Relaxed structures from a DFT study of interstitial H near the interface of HfO2 on Ga-terminated GaAs(001)

They can include metastable forms and reference structures, such as a clean host or a free molecule. Learned potentials proposed many of the starting structures, and made any amorphous part.

A periodic cell (As40Ga48H3Hf38O87, charge -1), relaxed in r2SCAN:
216
Lattice="11.3358 0 0 0 11.3358 0 0.2078 -0.655 27.7449" pbc="T T T"
Ga 5.96 2.289 0.191
H 9.597 9.797 0.17
Ga 8.421 11.142 0.237
Ga 5.42 8.252 0.297
Ga 3.29 10.758 0.26
Ga 11.044 2.968 0.359
Ga 2.502 5.486 0.47
Ga 0.34 8.121 0.561
Ga 8.659 5.455 0.777
As 4.315 1.195 1.651
As 9.873 1.246 1.675
As 7.058 9.605 1.685
As 7.107 3.92 1.788
As 4.176 6.771 1.784
As 1.612 9.735 1.797
As 1.324 3.982 1.885
As 10.082 6.952 1.996
Ga 2.898 2.577 3.142
Ga 5.695 5.412 3.147
Ga 5.719 11.086 3.105
Ga 0.059 11.191 3.062
Ga 8.556 2.602 3.226
Ga 8.526 8.381 3.207
Ga 2.872 8.251 3.256
Ga 0.066 5.468 3.373
As 1.462 1.2 4.577
As 7.126 1.173 4.595
As 4.287 4.031 4.595
As 7.122 6.867 4.571
As 4.302 9.719 4.604
As 9.999 9.791 4.575
As 9.935 4.029 4.68
As 1.497 6.889 4.73
Ga 0.073 2.626 6.025
Ga 5.738 2.63 5.999
Ga 8.515 5.48 6.042
Ga 5.729 8.308 5.999
Ga 11.377 8.359 6.035
Ga 2.871 11.124 6.015
Ga 8.581 11.167 6.025
Ga 2.933 5.466 6.074
As 4.31 1.229 7.405
As 1.485 4.048 7.437
As 9.95 6.924 7.421
As 7.143 9.741 7.411
As 9.988 1.246 7.474
As 7.121 4.064 7.483
As 4.334 6.918 7.477
As 1.458 9.75 7.491
Ga 5.735 -0.16 8.827
Ga 2.943 2.668 8.829
Ga 11.389 5.496 8.799
Ga 8.541 8.342 8.834
Ga 11.387 -0.155 8.918
Ga 8.582 2.67 8.898
Ga 5.739 5.52 8.914
Ga 2.9 8.335 8.897
As 1.463 6.857 10.249
As 7.136 1.243 10.288
As 1.549 1.289 10.263
As 4.303 4.09 10.299
As 10.002 4.139 10.291
As 7.157 6.977 10.313
As 4.341 9.793 10.286
As 9.897 9.763 10.279
Ga 0.195 2.767 11.641
Ga 11.326 8.28 11.573
Ga 2.952 -0.099 11.713
Ga 5.751 2.695 11.698
Ga 2.866 5.477 11.741
Ga 8.595 5.583 11.715
Ga 5.755 8.423 11.743
Ga 8.458 -0.207 11.777
As 10.073 1.317 12.886
As 1.472 9.671 12.863
As 4.314 6.968 13.04
As 7.156 4.192 13.122
As 4.361 1.355 13.194
As 9.947 6.998 13.18
As 1.489 4.096 13.28
As 7.032 9.778 13.35
Ga 11.154 10.873 14.078
Ga 8.604 2.619 14.247
Ga 2.78 8.286 14.382
Ga 5.573 5.497 14.489
Ga 0.26 5.842 14.527
Ga 6.006 0.323 14.703
Ga 3.262 3.007 14.658
Ga 8.688 8.509 14.7
O 7.605 1.245 14.918
O 9.789 9.973 14.969
O 1.647 6.97 15.088
O 4.287 4.412 15.326
H 3.365 9.274 15.416
O 0.558 -0.103 15.736
O 9.047 2.986 16.038
O 3.132 2.064 16.192
O 5.93 6.13 16.19
O 11.069 5.48 16.29
O 8.215 7.814 16.372
O 5.825 0.872 16.492
O 10.912 8.157 16.495
O 5.483 9.162 16.846
Hf 1.647 0.961 17.03
Hf 7.832 1.48 17.03
Hf 10.474 10.215 16.975
O 0.772 2.81 17.12
O 3.314 -0.182 17.175
O 8.746 -0.177 17.229
Hf 1.413 7.05 17.155
O 3.474 7.309 17.192
Hf 10.402 3.839 17.298
Hf 4.228 5.293 17.281
Hf 6.389 7.615 17.509
O 2.201 5.174 17.65
O 1.677 9.024 17.8
Hf 9.729 7.346 17.879
Hf 3.772 9.367 17.903
Hf 4.548 1.432 17.958
O 11.36 0.332 18.191
O 4.084 3.515 18.29
O 9.264 5.339 18.315
O 6.559 2.021 18.641
O 9.18 2.375 18.56
O 5.343 6.113 18.725
O 10.296 9.18 18.759
Hf 1.999 3.595 18.898
O 0.204 6.962 18.864
O 7.924 7.839 18.889
O 2.476 1.565 18.959
O 4.913 -0.099 19.192
O 11.277 3.874 19.206
O 5.021 8.503 19.365
Hf 0.881 8.989 19.695
Hf 10.613 1.205 19.864
O 2.721 10.103 20.025
O 2.537 7.393 20.095
Hf 9.65 4.774 20.209
Hf 7.667 2.194 20.311
O 8.853 0.522 20.429
O 2.333 4.652 20.597
Hf 4.521 6.822 20.567
O 0.241 10.796 20.674
O 7.738 4.202 20.814
Hf 7.976 8.121 20.831
Hf 4.91 10.036 20.796
Hf 2.289 0.453 21.142
O 0.827 1.946 21.057
O 9.749 2.82 21.109
O 9.281 6.588 21.113
O 6.825 9.772 21.199
O 5.078 4.862 21.283
O 6.47 6.916 21.321
O 11.195 5.174 21.54
Hf 1.494 6.437 21.559
O 0.444 8.207 21.554
O 3.512 2.239 21.7
O 9.286 9.432 21.663
O 6.742 1.195 21.786
O 4.438 8.421 22.003
O 4.131 -0.045 22.127
Hf 8.093 -0.333 22.265
Hf 3.49 4.126 22.255
Hf 11.313 3.235 22.446
Hf 6.739 5.119 22.405
O 3.285 6.281 22.468
Hf 11.096 9.903 22.685
O 1.648 10.78 22.768
Hf 10.068 6.452 23.126
O 9.911 0.229 23.163
O 1.706 3.985 23.223
O 8.005 6.464 23.344
Hf 4.686 1.467 23.36
O 6.398 3.22 23.358
O 9.949 4.362 23.553
O 0.726 6.497 23.569
O 10.165 8.414 23.834
Hf 4.242 7.747 23.919
O 0.38 2.067 23.988
O 5.599 5.751 24.046
O 7.551 10.307 24.012
O 3.981 3.448 24.201
O 2.999 1.165 24.504
O 4.424 9.951 24.525
O 2.386 8.361 24.569
O 6.034 8.122 24.749
O 5.991 0.888 24.756
O 0.232 10.32 24.809
Hf 2.461 10.445 24.76
Hf 10.578 0.797 25.116
Hf 7.186 2.565 25.056
Hf 1.956 2.979 25.078
O 9.152 2.271 25.264
O 3.439 6.187 25.295
O 9.649 6.364 25.327
Hf 7.42 6.692 25.308
O 7.74 4.525 25.388
Hf 1.48 6.609 25.442
Hf 6.261 10.083 25.447
Hf 9.887 4.364 25.588
O 0.643 4.608 25.584
Hf 4.827 4.75 25.708
Hf 9.999 8.935 25.784
O 8.041 8.5 26.136
O 9.511 -0.469 26.288
O 0.563 1.825 26.429
O 0.26 7.943 26.508
O 5.883 2.957 26.566
O 3.175 3.886 26.651
O 5.927 6.213 26.744
O 2.456 10.682 26.674
O 7.022 0.111 27.159
O 4.922 9.122 27.236
H 8.284 5.781 27.446
O 10.06 3.686 27.551
O 1.751 6.243 27.551

A periodic cell (As40Ga48H3Hf38O87, charge -1), relaxed in r2SCAN:
216
Lattice="11.3358 0 0 0 11.3358 0 0.2078 -0.655 27.7449" pbc="T T T"
Ga 5.541 8.337 0.183
Ga 8.237 0.388 0.333
Ga 2.496 5.657 0.422
Ga 5.858 2.769 0.463
Ga 0.332 8.287 0.451
Ga 11.134 3.276 0.579
Ga 8.66 5.709 0.747
As 4.261 1.328 1.58
As 7.132 9.836 1.589
As 1.636 9.951 1.617
As 9.909 1.507 1.744
As 4.189 6.986 1.727
As 7.123 4.267 1.918
As 1.407 4.271 2.026
As 10.098 7.178 1.982
Ga 0.104 0.019 3.012
Ga 5.716 11.262 3.058
Ga 2.918 2.726 3.165
Ga 5.667 5.697 3.212
Ga 2.854 8.48 3.156
Ga 8.569 8.62 3.193
Ga 8.54 2.817 3.282
Ga 0.057 5.723 3.428
As 7.098 1.348 4.587
As 1.461 1.358 4.575
As 4.302 4.204 4.601
As 7.137 7.117 4.583
As 4.301 9.888 4.56
As 10.038 9.989 4.574
As 9.936 4.237 4.706
As 1.527 7.124 4.723
Ga 2.876 -0.061 6.006
Ga 8.569 -0.003 6.009
Ga 0.058 2.783 6.026
Ga 5.726 2.79 6.018
Ga 5.71 8.493 6.008
Ga 2.914 5.626 6.059
Ga 8.501 5.669 6.056
Ga 0.047 8.532 6.051
As 4.306 1.365 7.414
As 1.481 4.19 7.43
As 9.956 7.076 7.434
As 7.143 9.896 7.412
As 9.98 1.383 7.469
As 7.123 4.209 7.484
As 4.33 7.053 7.468
As 1.471 9.895 7.501
Ga 5.726 -0.039 8.843
Ga 2.919 2.786 8.832
Ga 11.372 5.606 8.807
Ga 8.521 8.469 8.84
Ga 11.369 -0.041 8.92
Ga 8.565 2.783 8.901
Ga 5.717 5.635 8.915
Ga 2.887 8.44 8.904
As 7.138 1.335 10.304
As 1.532 1.384 10.261
As 4.297 4.181 10.3
As 9.992 4.225 10.294
As 1.457 6.944 10.258
As 7.14 7.078 10.31
As 4.343 9.877 10.289
As 9.89 9.858 10.29
Ga 11.3 8.345 11.584
Ga 2.934 -0.029 11.698
Ga 0.159 2.821 11.654
Ga 5.728 2.761 11.705
Ga 8.562 5.654 11.7
Ga 8.441 -0.145 11.806
Ga 2.852 5.542 11.752
Ga 5.733 8.487 11.771
As 10.059 1.357 12.926
As 1.473 9.726 12.85
As 7.134 4.254 13.111
As 4.296 7.016 13.072
As 4.351 1.379 13.182
As 9.919 7.027 13.176
As 1.487 4.118 13.266
As 7.027 9.806 13.385
Ga 11.147 10.884 14.09
Ga 8.545 2.656 14.24
Ga 2.729 8.312 14.398
Ga 5.535 5.498 14.503
Ga 0.218 5.82 14.496
Ga 5.94 0.304 14.742
Ga 3.219 2.965 14.669
Ga 8.667 8.485 14.747
O 7.484 1.326 14.906
O 9.809 9.925 14.953
O 1.579 6.988 15.05
O 4.257 4.372 15.318
H 3.289 9.285 15.464
O 0.583 -0.198 15.754
O 9.012 2.97 16.022
O 3.095 1.932 16.15
O 5.906 6.075 16.218
O 11.087 5.384 16.256
O 8.174 7.795 16.425
O 10.824 8.046 16.511
O 5.813 0.724 16.563
O 5.427 9.064 16.863
Hf 7.823 1.439 17.003
Hf 10.468 10.14 16.974
Hf 1.656 0.853 17.064
O 0.744 2.701 17.127
Hf 1.334 6.941 17.116
O 3.407 7.208 17.144
O 8.75 -0.224 17.153
Hf 10.374 3.769 17.303
Hf 4.199 5.218 17.274
O 3.354 -0.278 17.35
Hf 6.376 7.56 17.55
O 2.167 5.084 17.594
O 1.616 8.94 17.73
Hf 3.697 9.172 17.904
Hf 9.678 7.297 17.963
Hf 4.552 1.377 18.051
O 11.334 0.262 18.203
O 4.051 3.433 18.253
O 9.26 5.279 18.347
O 9.155 2.31 18.529
O 6.541 2.04 18.568
O 5.3 6.049 18.737
Hf 1.926 3.514 18.842
O 10.279 9.126 18.763
O 0.191 6.897 18.878
O 2.456 1.504 18.985
O 7.874 7.795 18.979
O 11.269 3.86 19.175
O 5.043 8.48 19.375
O 4.823 0.206 19.641
Hf 0.895 8.897 19.658
Hf 10.52 0.942 19.945
O 2.568 7.275 20.013
O 2.763 9.989 19.991
O 8.631 0.343 20.231
Hf 7.629 2.11 20.244
Hf 9.681 4.628 20.246
O 2.265 4.561 20.532
Hf 4.506 6.673 20.585
O 0.268 10.631 20.595
O 7.721 4.078 20.85
Hf 7.925 7.997 20.933
Hf 4.889 9.947 20.872
Hf 2.421 0.44 21.034
O 0.822 1.784 21.032
O 9.703 2.634 21.032
O 9.261 6.512 21.123
O 4.984 4.656 21.338
O 6.426 6.745 21.404
O 6.773 9.673 21.416
O 11.157 5.074 21.538
Hf 1.431 6.352 21.473
O 0.52 8.174 21.524
O 9.272 9.41 21.592
O 3.647 2.095 21.681
O 6.744 1.183 21.835
O 4.355 8.28 21.965
Hf 8.146 -0.335 22.227
Hf 3.26 3.958 22.211
O 4.11 -0.22 22.352
Hf 6.648 4.838 22.437
O 3.225 6.123 22.429
O 10.078 0.473 22.5
Hf 11.076 9.859 22.584
Hf 11.1 2.499 22.664
O 1.606 10.797 22.702
Hf 10.087 6.147 23.091
O 1.522 3.491 23.159
O 8.043 6.006 23.341
Hf 4.924 1.494 23.352
O 0.759 6.352 23.488
O 10.029 4.005 23.571
O 10.15 8.177 23.622
O 6.452 3.034 23.657
Hf 4.284 7.548 23.855
O 5.618 5.616 24.088
O 8.078 10.146 24.071
O 3.91 3.512 24.16
O 0.446 1.636 24.349
O 6.27 7.918 24.371
O 2.385 8.34 24.388
O 4.617 9.628 24.417
Hf 2.801 10.438 24.37
O 3.255 1.153 24.518
O 6.18 0.593 24.716
O 11.131 10.31 24.668
Hf 1.963 2.888 25.121
Hf 6.477 9.713 25.217
O 3.395 6.187 25.274
O 9.678 6.155 25.264
Hf 7.478 6.392 25.283
Hf 1.442 6.673 25.345
Hf 7.295 2.274 25.444
O 0.739 4.605 25.516
Hf 9.813 8.854 25.463
O 9.329 2.038 25.566
Hf 10.023 4.144 25.606
O 7.898 4.276 25.62
Hf 4.763 4.671 25.695
Hf 10.838 0.586 25.879
O 7.954 8.278 26.111
O 2.555 10.579 26.306
O 11.38 7.989 26.415
O 9.308 10.6 26.517
O 5.742 3.024 26.589
O 0.73 2.112 26.712
O 3.144 3.915 26.712
O 5.893 6.227 26.678
O 5.167 9.277 27.087
O 7.301 1.02 27.307
H 11.522 -0.194 27.449
H 8.203 6.041 27.479
O 1.72 6.389 27.473
O 10.116 3.909 27.672
Ga 3.584 10.234 27.718

A periodic cell (As40Ga48H3Hf38O87, charge +1), relaxed in r2SCAN:
216
Lattice="11.3358 0 0 0 11.3358 0 0.2078 -0.655 27.7449" pbc="T T T"
Ga 8.302 0.351 0.221
Ga 5.502 8.357 0.237
Ga 3.317 10.902 0.166
Ga 5.914 2.659 0.417
Ga 11.084 3.018 0.504
Ga 2.538 5.549 0.451
Ga 0.402 8.148 0.581
Ga 8.756 5.503 0.786
As 7.194 9.778 1.531
As 4.335 1.282 1.647
As 4.229 6.883 1.738
As 1.67 9.827 1.739
As 9.918 1.331 1.781
As 1.391 4.083 1.926
As 7.169 4.12 1.922
As 10.133 7.02 2.012
Ga 0.131 11.225 3.109
Ga 5.795 11.17 3.07
Ga 2.942 2.653 3.183
Ga 5.716 5.588 3.213
Ga 2.924 8.344 3.231
Ga 8.584 8.505 3.172
Ga 8.581 2.704 3.314
Ga 0.116 5.555 3.42
As 7.147 1.243 4.612
As 1.502 1.275 4.594
As 4.331 4.123 4.603
As 7.171 7.019 4.576
As 4.366 9.801 4.568
As 10.044 9.856 4.59
As 9.984 4.12 4.718
As 1.556 6.985 4.729
Ga 8.611 -0.104 6.04
Ga 5.762 2.707 6.021
Ga 5.76 8.404 6.022
Ga 2.927 11.189 6.014
Ga 0.105 2.689 6.059
Ga 2.963 5.537 6.088
Ga 8.547 5.579 6.053
Ga 0.084 8.416 6.056
As 4.344 1.29 7.416
As 1.522 4.111 7.447
As 9.989 6.987 7.44
As 7.178 9.811 7.43
As 10.018 1.298 7.483
As 7.157 4.135 7.478
As 4.371 6.981 7.477
As 1.507 9.809 7.486
Ga 5.763 -0.107 8.847
Ga 2.966 2.717 8.844
Ga 0.078 5.537 8.816
Ga 0.083 -0.116 8.921
Ga 8.603 2.719 8.902
Ga 5.761 5.568 8.919
Ga 2.927 8.377 8.906
Ga 8.565 8.393 8.851
As 1.572 1.323 10.263
As 7.167 1.283 10.299
As 4.335 4.128 10.307
As 10.025 4.169 10.295
As 1.494 6.891 10.257
As 7.175 7.017 10.315
As 4.371 9.825 10.291
As 9.931 9.8 10.287
Ga 0.203 2.778 11.644
Ga 11.346 8.301 11.581
Ga 2.973 -0.075 11.708
Ga 5.769 2.716 11.707
Ga 8.603 5.605 11.704
Ga 8.482 -0.184 11.788
Ga 2.891 5.502 11.752
Ga 5.77 8.444 11.76
As 10.093 1.327 12.908
As 1.5 9.694 12.86
As 7.176 4.208 13.116
As 4.332 6.987 13.071
As 4.382 1.352 13.194
As 9.958 7 13.17
As 1.518 4.087 13.268
As 7.059 9.785 13.362
Ga 11.174 10.87 14.082
Ga 8.6 2.622 14.243
Ga 2.763 8.287 14.389
Ga 5.574 5.465 14.483
Ga 0.259 5.805 14.486
Ga 5.997 0.295 14.723
Ga 3.259 2.959 14.664
Ga 8.703 8.486 14.703
O 7.56 1.281 14.922
O 9.818 9.944 14.967
O 1.61 6.972 15.059
O 4.29 4.367 15.324
H 3.291 9.263 15.484
O 0.59 -0.163 15.753
O 9.058 2.954 16.042
O 3.131 1.988 16.193
O 5.94 6.064 16.199
O 11.106 5.413 16.264
O 8.215 7.785 16.384
O 5.841 0.769 16.543
O 10.868 8.084 16.509
O 5.473 9.073 16.792
Hf 7.838 1.45 17.014
Hf 10.479 10.169 16.966
Hf 1.671 0.885 17.054
O 0.771 2.741 17.136
Hf 1.356 6.968 17.115
O 3.429 7.224 17.128
O 8.762 -0.207 17.22
O 3.355 -0.238 17.313
Hf 10.407 3.801 17.282
Hf 4.223 5.239 17.262
Hf 6.418 7.562 17.478
O 2.188 5.114 17.604
O 1.64 8.96 17.755
Hf 3.738 9.207 17.796
Hf 9.707 7.321 17.928
Hf 4.574 1.417 18.001
O 11.364 0.276 18.203
O 4.067 3.474 18.29
O 9.258 5.294 18.307
O 6.577 2.062 18.595
O 9.177 2.326 18.581
O 5.315 6.102 18.717
Hf 1.966 3.547 18.842
O 10.294 9.143 18.765
O 0.195 6.903 18.882
O 7.89 7.816 18.926
O 2.431 1.532 19.009
O 11.259 3.82 19.209
O 4.98 8.521 19.334
O 4.923 0.158 19.482
Hf 0.886 8.959 19.657
Hf 10.587 1.14 19.866
O 2.528 7.342 20.049
O 2.717 10.071 20.028
Hf 9.629 4.695 20.194
Hf 7.638 2.14 20.29
O 8.806 0.464 20.436
Hf 4.504 6.782 20.539
O 2.271 4.607 20.557
O 0.209 10.729 20.657
O 7.708 4.133 20.833
Hf 4.851 10.02 20.797
Hf 7.927 8.049 20.869
Hf 2.331 0.46 21.094
O 0.772 1.85 21.134
O 9.711 2.751 21.114
O 9.287 6.546 21.081
O 5.035 4.778 21.29
O 6.429 6.827 21.341
O 6.752 9.689 21.325
Hf 1.44 6.385 21.481
O 0.446 8.176 21.523
O 11.148 5.058 21.567
O 9.239 9.416 21.638
O 3.523 2.19 21.669
O 6.709 1.181 21.826
O 4.362 8.36 21.975
O 4.108 -0.098 22.21
Hf 3.396 4.076 22.184
Hf 8.039 -0.366 22.255
Hf 6.68 4.984 22.419
O 3.213 6.223 22.427
Hf 11.226 3.111 22.502
Hf 11.079 9.848 22.593
O 1.603 10.782 22.746
O 9.911 0.251 23.103
Hf 10.044 6.325 23.081
O 1.638 3.864 23.198
Hf 4.739 1.486 23.334
O 7.983 6.31 23.3
O 6.365 3.093 23.544
O 0.694 6.428 23.532
O 9.89 4.269 23.586
O 10.11 8.332 23.721
Hf 4.163 7.675 23.859
O 5.576 5.707 24.044
O 7.711 10.377 24.132
O 0.28 2.064 24.203
O 3.928 3.468 24.165
O 2.976 1.167 24.475
O 6.064 8.081 24.526
O 4.345 9.81 24.477
O 2.298 8.338 24.556
Hf 2.42 10.434 24.645
O 11.483 10.239 24.75
O 5.876 0.75 24.822
Hf 10.429 0.666 25.02
Hf 2.003 2.986 25.044
O 3.357 6.154 25.235
Hf 7.386 6.593 25.248
Hf 7.117 2.391 25.308
O 9.618 6.34 25.281
Hf 6.183 9.925 25.311
O 9.126 2.185 25.362
Hf 1.409 6.587 25.42
O 7.728 4.435 25.463
Hf 9.829 4.31 25.604
O 0.614 4.569 25.597
Hf 9.908 8.782 25.628
Hf 4.788 4.743 25.684
O 7.983 8.388 26.121
O 9.592 10.676 26.466
O 2.391 -0.528 26.608
O 0.727 1.576 26.636
O 5.745 3.084 26.64
O 3.127 3.896 26.637
O 11.44 7.924 26.555
O 5.882 6.284 26.684
H 1.34 0.803 26.842
O 7.27 0.868 27.175
O 5.035 9.294 27.155
H 8.392 5.751 27.389
O 1.776 6.298 27.517
O 10.11 3.642 27.567

A periodic cell (As40Ga48H3Hf38O87, net moment 1 μB), relaxed in r2SCAN:
216
Lattice="11.3358 0 0 0 11.3358 0 0.2078 -0.655 27.7449" pbc="T T T"
Ga 3.465 10.925 0.145
Ga 8.313 0.377 0.242
Ga 5.547 8.313 0.237
Ga 5.927 2.696 0.432
Ga 11.06 3.055 0.379
Ga 2.518 5.551 0.448
H 0.672 11.015 0.411
Ga 0.351 8.138 0.559
Ga 8.685 5.586 0.765
As 1.413 10.113 1.45
As 7.204 9.784 1.546
As 4.369 1.298 1.671
As 4.197 6.906 1.735
As 9.909 1.407 1.774
As 1.348 4.074 1.894
As 7.14 4.176 1.939
As 10.119 7.026 2.03
Ga 5.806 11.173 3.091
Ga 0.051 -0.055 3.164
Ga 2.905 2.663 3.163
Ga 5.672 5.62 3.225
Ga 2.854 8.362 3.215
Ga 8.585 8.524 3.185
Ga 8.558 2.744 3.299
Ga 0.104 5.542 3.413
As 1.488 1.294 4.612
As 7.148 1.265 4.617
As 4.299 4.129 4.601
As 7.15 7.039 4.582
As 4.333 9.812 4.556
As 10.02 9.865 4.632
As 9.963 4.134 4.727
As 1.535 6.97 4.742
Ga 2.916 -0.136 6.016
Ga 5.743 2.718 6.014
Ga 5.734 8.423 6.018
Ga 8.589 -0.087 6.061
Ga 0.086 2.706 6.068
Ga 2.939 5.531 6.102
Ga 8.527 5.596 6.054
Ga 0.075 8.412 6.067
As 4.331 1.302 7.419
As 9.969 6.997 7.449
As 7.154 9.823 7.441
As 10.006 1.31 7.495
As 1.501 4.112 7.469
As 7.14 4.146 7.477
As 4.354 6.99 7.475
As 1.496 9.817 7.49
Ga 11.396 5.548 8.824
Ga 0.072 -0.108 8.926
Ga 5.747 -0.093 8.854
Ga 2.953 2.719 8.851
Ga 8.588 2.732 8.904
Ga 5.748 5.58 8.918
Ga 2.916 8.386 8.907
Ga 8.549 8.407 8.855
As 1.562 1.325 10.272
As 7.156 1.295 10.302
As 4.323 4.138 10.305
As 10.01 4.179 10.301
As 1.48 6.902 10.258
As 7.164 7.025 10.319
As 4.359 9.834 10.294
As 9.918 9.809 10.292
Ga 0.194 2.788 11.644
Ga 11.333 8.308 11.584
Ga 2.963 -0.072 11.715
Ga 5.759 2.73 11.707
Ga 2.88 5.512 11.748
Ga 8.592 5.615 11.712
Ga 8.47 -0.174 11.791
Ga 5.759 8.453 11.76
As 10.084 1.339 12.905
As 1.492 9.694 12.86
As 7.162 4.22 13.121
As 4.32 6.996 13.064
As 4.376 1.363 13.188
As 9.949 7.008 13.177
As 1.508 4.101 13.264
As 7.048 9.792 13.362
Ga 11.167 10.878 14.072
Ga 8.591 2.635 14.243
Ga 2.762 8.295 14.397
Ga 5.565 5.488 14.489
Ga 0.258 5.821 14.494
Ga 5.993 0.309 14.718
Ga 3.255 2.977 14.655
Ga 8.69 8.495 14.711
O 7.568 1.277 14.911
O 9.816 9.946 14.954
O 1.618 6.975 15.068
O 4.282 4.384 15.319
H 3.312 9.271 15.468
O 0.591 -0.156 15.734
O 9.048 2.969 16.034
O 3.129 1.994 16.169
O 5.927 6.089 16.2
O 11.11 5.415 16.262
O 8.2 7.803 16.39
O 5.842 0.788 16.529
O 10.864 8.083 16.499
O 5.454 9.097 16.83
Hf 1.683 0.887 17.036
Hf 7.847 1.451 17.011
Hf 10.491 10.164 16.954
O 0.77 2.734 17.142
Hf 1.365 6.972 17.131
O 8.775 -0.206 17.203
O 3.433 7.239 17.156
O 3.361 -0.241 17.276
Hf 10.411 3.802 17.282
Hf 4.221 5.243 17.269
Hf 6.393 7.58 17.505
O 2.19 5.114 17.619
O 1.633 8.967 17.753
Hf 9.698 7.326 17.92
Hf 3.726 9.231 17.864
Hf 4.579 1.404 18.003
O 11.387 0.26 18.188
O 4.075 3.471 18.28
O 9.247 5.3 18.299
O 6.588 2.039 18.604
O 9.199 2.313 18.55
O 5.325 6.083 18.72
O 10.288 9.149 18.754
Hf 1.972 3.537 18.858
O 0.185 6.914 18.875
O 7.891 7.822 18.929
O 2.474 1.523 18.976
O 11.266 3.865 19.19
O 5.017 8.494 19.35
O 4.943 0.082 19.424
Hf 0.871 8.962 19.662
Hf 10.593 1.118 19.842
O 2.541 7.328 20.035
O 2.732 10.058 19.995
Hf 9.626 4.707 20.187
Hf 7.659 2.122 20.299
O 8.822 0.444 20.426
Hf 4.514 6.759 20.549
O 2.283 4.593 20.566
O 0.215 10.73 20.65
O 7.718 4.118 20.834
Hf 4.886 10 20.814
Hf 7.928 8.054 20.876
O 0.808 1.87 21.041
Hf 2.341 0.445 21.087
O 9.73 2.742 21.072
O 9.274 6.543 21.091
O 5.04 4.76 21.296
O 6.773 9.692 21.348
O 6.441 6.811 21.354
O 11.157 5.081 21.537
Hf 1.449 6.387 21.479
O 0.458 8.176 21.514
O 9.258 9.405 21.634
O 3.529 2.18 21.672
O 6.748 1.172 21.828
O 4.372 8.343 21.963
O 4.128 -0.099 22.189
Hf 3.402 4.06 22.215
Hf 8.093 -0.367 22.29
Hf 11.265 3.113 22.443
Hf 6.684 4.958 22.427
O 3.228 6.212 22.422
Hf 11.086 9.867 22.62
O 1.622 10.769 22.712
O 9.93 0.209 23.142
Hf 10.046 6.31 23.084
O 1.644 3.882 23.208
O 7.987 6.264 23.323
Hf 4.74 1.471 23.361
O 9.911 4.237 23.535
O 0.697 6.424 23.517
O 6.38 3.072 23.565
O 10.125 8.32 23.726
Hf 4.176 7.635 23.853
O 0.348 1.982 24.03
O 5.572 5.651 24.048
O 7.74 10.273 24.123
O 3.925 3.429 24.181
O 4.39 9.753 24.412
O 3 1.137 24.458
O 6.078 8.003 24.539
O 2.312 8.306 24.524
Hf 2.463 10.398 24.629
O 5.92 0.708 24.811
O 0.191 10.238 24.769
Hf 10.576 0.712 25.148
Hf 1.94 2.922 25.068
O 3.353 6.137 25.24
O 9.148 2.156 25.302
Hf 7.14 2.359 25.323
O 9.626 6.273 25.274
Hf 7.412 6.528 25.283
Hf 6.204 9.854 25.282
Hf 1.402 6.58 25.405
O 7.767 4.395 25.517
Hf 9.869 4.246 25.563
O 0.621 4.578 25.571
Hf 9.893 8.81 25.616
Hf 4.758 4.704 25.685
O 7.996 8.347 26.133
O 2.619 -0.627 26.53
O 0.521 1.795 26.465
O 11.405 7.897 26.522
O 9.594 10.684 26.484
O 5.734 3.064 26.636
O 3.099 3.879 26.651
O 5.868 6.244 26.689
O 7.311 0.929 27.205
O 5.143 9.272 27.155
H 8.243 5.926 27.491
O 1.762 6.314 27.525
O 10.033 3.737 27.576
